DFT results

Calculations on an O vacancy (charge +2; 3.1 Å into the amorphous HfO2 from the interface; nearest its centre are Hf at 2.1 Å, Hf at 2.2 Å and O at 2.2 Å) in a stack of a-HfO2-coated MoS2 monolayer with PBEsol on HSE06+D3(BJ) geometries (remark: atoms' shifts narrowly missed their lab check; one small model of the interface) yield an initial-state O 1s binding-energy shift caused by the defect (one atom 3.3 Å from the defect's centre, the higher in value of 2 sorts there) of 0.42 eV, an initial-state O 1s binding-energy shift caused by the defect (one atom 3.4 Å from the defect's centre) of 0.42 eV, an initial-state Hf 4f binding-energy shift caused by the defect (one atom 3.5 Å from the defect's centre) of 0.38 eV and an initial-state O 1s binding-energy shift caused by the defect (one atom 3.6 Å from the defect's centre) of 0.24 eV.
Calculations on a Ge dangling bond (backed by two Ge and one Si) (charge -1; 0.1 Å into the Si0.25Ge0.75 from the interface; nearest its centre are Ge at 0.0 Å, Si at 2.5 Å and Ge at 2.5 Å) in a stack of SiO2/Si0.25Ge0.75(001) with the substrate at its relaxed lattice constant with PBEsol on HSE06 geometries (remark: atoms' shifts narrowly missed their lab check; one small model of the interface; the alloy is an ordered stand-in) yield an initial-state O 1s binding-energy shift caused by the defect (mean over 2 atoms 3.6 Å from the defect's centre) of -0.48 eV, an initial-state O 1s binding-energy shift caused by the defect (one atom 3.7 Å from the defect's centre) of -0.29 eV, an initial-state O 1s binding-energy shift caused by the defect (one atom 3.8 Å from the defect's centre) of -0.29 eV, an initial-state Si 2p binding-energy shift caused by the defect (one atom 3.9 Å from the defect's centre) of -0.33 eV, an initial-state Si 2p binding-energy shift caused by the defect (one atom 4.0 Å from the defect's centre) of -0.25 eV and an initial-state O 1s binding-energy shift caused by the defect (one atom 4.0 Å from the defect's centre) of -0.28 eV.
With PBEsol on HSE06 geometries, we obtain for an O vacancy with 2 La in place of Hf and Zr beside it (charge -2; 0.8 Å into the orthorhombic Hf0.5Zr0.5O2 from the interface; nearest its centre are La at 1.7 Å, O at 1.9 Å and La at 1.9 Å) in a stack of orthorhombic Hf0.5Zr0.5O2(100) on amorphous SiO2 (remark: atoms' shifts narrowly missed their lab check; one small model of the interface; the alloy is an ordered stand-in) an initial-state O 1s binding-energy shift caused by the defect (one atom 3.0 Å from the defect's centre) of -0.94 eV, an initial-state Si 2p binding-energy shift caused by the defect (one atom 3.2 Å from the defect's centre) of -1.80 eV, an initial-state O 1s binding-energy shift caused by the defect (one atom 3.2 Å from the defect's centre, the lower in value of 2 sorts there) of -0.56 eV, an initial-state O 1s binding-energy shift caused by the defect (one atom 3.2 Å from the defect's centre, the higher in value of 2 sorts there) of -0.47 eV, an initial-state O 1s binding-energy shift caused by the defect (one atom 3.3 Å from the defect's centre) of -0.64 eV and an initial-state Hf 4f binding-energy shift caused by the defect (one atom 3.4 Å from the defect's centre) of -0.34 eV.
With PBEsol on HSE06 geometries, we obtain for an O vacancy (charge 0; 0.1 Å into the amorphous SiO2 from the SiO2/Hf0.5Zr0.5O2 interface nearest the channel's lower face; nearest its centre are Hf at 1.9 Å, Zr at 2.0 Å and O at 2.3 Å) in a stack of Hf0.5Zr0.5O2/SiO2 on Si(001) (remark: atoms' shifts narrowly missed their lab check; one small model of the interface) an initial-state O 1s binding-energy shift caused by the defect (one atom 2.8 Å from the defect's centre, the higher in value of 2 sorts there) of 0.12 eV, an initial-state O 1s binding-energy shift caused by the defect (one atom 3.0 Å from the defect's centre, the lower in value of 2 sorts there) of -0.04 eV, an initial-state O 1s binding-energy shift caused by the defect (one atom 3.0 Å from the defect's centre, the higher in value of 2 sorts there) of 0.04 eV, an initial-state O 1s binding-energy shift caused by the defect (one atom 3.1 Å from the defect's centre, the lower in value of 2 sorts there) of -0.01 eV, an initial-state O 1s binding-energy shift caused by the defect (one atom 3.1 Å from the defect's centre, the higher in value of 2 sorts there) of 0.08 eV and an initial-state Si 2p binding-energy shift caused by the defect (one atom 3.3 Å from the defect's centre) of -0.03 eV.
With PBEsol on r2SCAN geometries, we obtain for La on Mo's site (1.6 Å into the amorphous SiO2 from the electrode's outer plane; nearest its centre are La at 0.0 Å, O at 2.2 Å and O at 2.5 Å) in a stack of Mo(110)/a-SiO2/Mo(110) stack with 1.8 extra O atoms per nm² (remark: atoms' shifts narrowly missed their lab check; one small model of the interface; the stack has a lower, rebuilt form; includes a wider rearrangement of the stack; atoms move off their sites) an initial-state O 1s binding-energy shift caused by the defect (one atom 3.5 Å from the defect's centre) of 0.47 eV, an initial-state Mo 3d binding-energy shift caused by the defect (mean over 2 atoms 3.6 Å from the defect's centre) of -0.04 eV and an initial-state O 1s binding-energy shift caused by the defect (one atom 3.6 Å from the defect's centre) of 0.11 eV.
Calculations on an O vacancy with added N (charge +1; 0.3 Å into the amorphous InGaZnO4 from the interface; nearest its centre are N at 0.0 Å, O at 1.5 Å and Si at 1.8 Å) in a stack of amorphous SiO2 on amorphous InGaZnO4 with PBEsol on HSE06 geometries (remark: atoms' shifts narrowly missed their lab check; one small model of the interface; includes a wider rearrangement of the stack) yield an initial-state O 1s binding-energy shift caused by the defect (one atom 2.8 Å from the defect's centre, the 3rd highest in value of 3 sorts there) of 0.20 eV, an initial-state O 1s binding-energy shift caused by the defect (one atom 2.8 Å from the defect's centre, the 2nd highest in value of 3 sorts there) of 0.34 eV, an initial-state O 1s binding-energy shift caused by the defect (one atom 2.8 Å from the defect's centre, the highest in value of 3 sorts there) of 0.45 eV, an initial-state O 1s binding-energy shift caused by the defect (one atom 2.9 Å from the defect's centre) of -0.07 eV, an initial-state O 1s binding-energy shift caused by the defect (mean over 2 atoms 3.1 Å from the defect's centre) of 0.24 eV and an initial-state In 3d binding-energy shift caused by the defect (one atom 3.3 Å from the defect's centre) of 0.43 eV.
With PBEsol on HSE06 geometries, we obtain for an O vacancy (charge +2; 1.9 Å into the amorphous HfO2 from the interface; nearest its centre are O at 0.5 Å, Hf at 1.8 Å and Hf at 2.0 Å) in a stack of amorphous HfO2 on amorphous InGaZnO4 (remark: atoms' shifts narrowly missed their lab check; one small model of the interface; includes a wider rearrangement of the stack; atoms move off their sites; the defect has rebonded away from its first site) an initial-state O 1s binding-energy shift caused by the defect (one atom 0.5 Å from the defect's centre) of 0.94 eV, an initial-state Hf 4f binding-energy shift caused by the defect (one atom 1.8 Å from the defect's centre) of 0.66 eV, an initial-state Hf 4f binding-energy shift caused by the defect (one atom 2.0 Å from the defect's centre) of 0.46 eV, an initial-state O 1s binding-energy shift caused by the defect (one atom 2.0 Å from the defect's centre) of 0.42 eV, an initial-state Hf 4f binding-energy shift caused by the defect (one atom 2.5 Å from the defect's centre) of 0.05 eV and an initial-state O 1s binding-energy shift caused by the defect (one atom 2.7 Å from the defect's centre) of 0.38 eV.
With PBEsol on HSE06 geometries, we obtain for interstitial H (charge -1; 5.2 Å into the amorphous Al2O3 from the interface at the Ga face (0001) of GaN; nearest its centre are H at 0.0 Å, Al at 1.6 Å and Al at 2.3 Å) in a stack of Al2O3 layer on the (0001) surface of GaN (remark: atoms' shifts narrowly missed their lab check; one small model of the interface; the glass has partly ordered; atoms move off their sites) an initial-state O 1s binding-energy shift caused by the defect (one atom 3.2 Å from the defect's centre) of -0.26 eV.